First-principles data

r2SCAN+rVV10 predicts that triclinic C12H11Br2HgN9O (P-1) has a ΔEf of -0.05 eV/atom.
r2SCAN meta-GGA predicts that orthorhombic HfMoAl (Imma) has an ε1 at 633 nm of -3.6 and an ε″(633 nm) of 24.
r2SCAN+rVV10 predicts that trigonal MgSb4Se7 (P-3m1) has a CBM effective mass of 0.23 m_0.
r2SCAN meta-GGA predicts that V5RhSi2 (P-4m2) has a C11 of 388 GPa, a C12 of 146 GPa, a C13 of 118 GPa, a C33 of 465 GPa, a C44 of 119 GPa and a C66 of 129 GPa.